Q: What does HSE06 on r2SCAN geometries give for an extra Co atom in amorphous SiOₓ with x = 1.75 (mean over cells' lowest sites) (remark: not checked against measurements; the glass is a bond-switching model)?
A: The charge-state transition level (1+/2+) referenced to the VBM is 1.24 eV and the charge-state transition level (0/1+) referenced to the VBM is 3.36 eV.

Q: What does r2SCAN with HSE06 band edges give for Fe at an interstitial site in ZrO₂ (zirconia) (space group No. 29) (remark: a lower state may be missing; less sure for a partly filled d or f shell; the host's gap may be too narrow)?
A: The charge-state transition level (2−/1−) referenced to the VBM is 5.06 eV and the charge-state transition level (2−/1−) under the CBM is 0.44 eV.